BrI5InNa2Sb (space group #1); HSE06 (remark: doubtful: it includes the strain energy of another functional's geometry); ΔH_mix relative to Na2InSbI6 (R3) and Na2InSbBr6 (R3): 5.068 meV per atom